- homogeneous gas-phase protolytic reaction between AlF3 and HBr producing AlBrF2 and HF: transition-state theory with Eckart tunneling on ωB97M-V//ωB97X-D3(BJ) (remark: this method missed its lab check on rates; overstated, as the saddle lies below the reactants) log10 of the bimolecular rate constant in cm³/(molecule·s) at 100 °C (high-pressure limit) -12.5, log10 of the bimolecular rate constant in cm³/(molecule·s) at 200 °C (high-pressure limit) -11.8, log10 of the bimolecular rate constant in cm³/(molecule·s) at 300 °C (high-pressure limit) -11.5, log10 of the bimolecular rate constant in cm³/(molecule·s) at 400 °C (high-pressure limit) -11.5